Crystal & Symmetry & Functional & Average DOS within approximately ±0.2 eV of the Fermi level [states/eV per atom] \\
\hline
AlAu₃Mg₄ & No. 166 & DFT-PBEsol & 0.275 \\